wurtzite MnO / r2SCAN+SOC / magnetocrystalline anisotropy constant: 0.10 MJ/m³ / E_MCA: 0.017 meV per magnetic atom
Yb(OH)2Cl in Pnma, at 300 K / r2SCAN+rVV10 / median lifetime of heat-carrying phonons along the direction of lowest thermal conductivity: 30 ps
hexagonal IrNi3 in P63/mmc, Ir-193 Moessbauer spectrometry / DFT-r2SCAN / nuclear quadrupole splitting of Ir: 0.16 mm/s / EFG Vzz (Ir): 1.04 ×10²¹ V/m² / η of the EFG at Ir: 0.00
monoclinic O6OsPb2 in P21/c / DFT-r2SCAN / density of states at the Fermi energy including spin-orbit interaction: 0.014 per eV per atom
tetragonal AuGa12Y3 in P4/mmm / DFT-r2SCAN / EFG Vzz (Au): 4.69 ×10²¹ V/m² / η of the EFG at Au: 0.00 / magnitude of e²qQ/h at the Au site: 62.1 MHz / highest-frequency Au NQR line: 31.0 MHz
monoclinic Ba2Mg3Zn2 in C2/m / DFT-r2SCAN / density of states at the Fermi level: 0.65 per eV per atom / Sommerfeld parameter γ from the bare DOS at EF: 10.71 mJ/(mol K²)
orthorhombic NbPd2Pt in Pmmn / DFT-r2SCAN / EFG Vzz (Pd): 0.30 ×10²¹ V/m² / η of the EFG at Pd: 0.93
trigonal Mo2S2Se4Ti in P3m1, hole carriers / HSE06+SOC / Seebeck coefficient S at T = 300 K and doping concentration 1e+19 cm⁻³: 8 μV K⁻¹
orthorhombic Co2GaSc2 in Immm / r2SCAN+SOC / Sc orbital moment for magnetization along the c axis: -0.002 μ_B / Co orbital moment for magnetization along the c axis: 0.048 μ_B
tetragonal MoSi2(001)/orthorhombic HfSi2(010) stack / r2SCAN+rVV10 / work of separation (WoS): 3.01 J/m² / contact potential difference: 0.14 eV
R-Nb2O5 in C2/m, N on O's site, site 4i at 0.15 0 0.51, in the growth that favours it most / r2SCAN with HSE06 band edges / formation energy at the VBM for charge state +3: -3.56 eV / formation energy at the VBM for charge state +2: -1.51 eV
orthorhombic AgS2Sb in Pnma / r2SCAN+rVV10 / heat capacity at 50 K and constant volume: 39.2 J/(mol K) / heat capacity at 100 K and constant volume: 65.6 J/(mol K) / heat capacity at 200 K and constant volume: 87.2 J/(mol K) / heat capacity at 298 K and constant volume: 93.6 J/(mol K) / heat capacity at 600 K and constant volume: 98.0 J/(mol K) / heat capacity at 1000 K and constant volume: 99.2 J/(mol K)
tetragonal NbP(001)/orthorhombic AlInN2(010) [wurtzite (10-10)] stack / r2SCAN+rVV10 / dipole potential step across the interface: 0.55 eV
orthorhombic AsCrTe in Pca21 / r2SCAN+SOC / magnetocrystalline anisotropy constant: 0.057 MJ/m³ / E_MCA: 0.023 meV per magnetic atom
monoclinic IrO12Rb2Te3 in C2/m / DFT-r2SCAN / magnitude of e²qQ/h at the Ir site: 512 MHz / highest-frequency Ir NQR line: 259 MHz
Bi3AsS6 in Cmc21 / HSE06+SOC / thermoelectric power of the undoped crystal parallel to the a axis at 600 K: -490 μV K⁻¹ / intrinsic Sbb(600 K): 740 μV K⁻¹ / Seebeck coefficient along c at zero doping and T = 600 K: -357 μV K⁻¹
tetragonal Ag2La5Sb in I4/mcm / DFT-r2SCAN / EFG Vzz (Ag): -4.21 ×10²¹ V/m² / η of the EFG at Ag: 0.55 / EFG Vzz (Sb): -9.57 ×10²¹ V/m² / η of the EFG at Sb: 0.00 / magnitude of e²qQ/h at the Sb site: 126 MHz / highest-frequency Sb NQR line: 37.7 MHz
rhombohedral Ba2GaGePt6 in R-3m / DFT-r2SCAN / EFG Vzz (Pt): 24.4 ×10²¹ V/m² / η of the EFG at Pt: 0.86
YAuSe2 in P-421m, 197Au Mössbauer spectrum / DFT-r2SCAN / nuclear quadrupole splitting of Au: 1.05 mm/s / EFG Vzz (Au): 9.87 ×10²¹ V/m² / η of the EFG at Au: 0.00
H-terminated diamond(100)/InP3 interface / DFT-r2SCAN / interface energy E_int: 1.35 J/m²
SrPt2B2C in I4/mmm / DFT-r2SCAN / EFG Vzz (Pt): 31.6 ×10²¹ V/m² / η of the EFG at Pt: 0.00
monoclinic BaO6PdSe2 in C2/c / r2SCAN+SOC / intrinsic carrier concentration at 900 K: 4.4e+15 cm^-3
rhombohedral S3Sb4 in R-3m / r2SCAN+SOC (remark: The undoped crystal's own electrons and holes change the coefficient by 10 μV/K or more up to 10²⁰ per cm³ at 300 K, up to 10²¹ at 600 K and up to 10²¹ at 900 K, and the second set's often at heavier doping and lower temperature too. Those values, of which some even have their sign reversed, hang on the overlap, and on giving electrons and holes the same relaxation time. r2SCAN can close a real gap. HSE06 gives these bands no gap) / Seebeck coefficient along c at zero doping and T = 300 K: 13 μV K⁻¹ / Seebeck coefficient along c at zero doping and T = 600 K: -21 μV K⁻¹ / Seebeck coefficient along c at zero doping and T = 900 K: -89 μV K⁻¹
orthorhombic Ba3F10Hf in Cmcm, niobium-for-hafnium substitution / r2SCAN with HSE06 band edges / (0/+1) CTL above the VBM: 5.20 eV / (0/+1) CTL below the CBM: 3.75 eV / (−1/0) CTL below the CBM: 1.45 eV